compound & case & theory & remark & A_iso(⁶⁹Ga) [MHz] & axial hyperfine coupling constant b of ⁶⁹Ga (with A∥ = a + 2b) [MHz] \\
\hline
alpha-gallium nitride & Mn-for-Ga substitution neighboring a Li-for-Ga substitution (Mn_{Ga}–Li_{Ga}), charge +1, spin 1/2, about Cs symmetry, nucleus: Ga with 4 N at 1.93 to 2.02 Å, 3.2 Å from the atom with the most spin, mean of 2 alike & DD-PBE0 on HSE06 geometries & the ground state is unsure; may not be the lowest state of this charge; may be spin-contaminated; the isotropic part lacks core polarization & 51.0 & 4.18 \\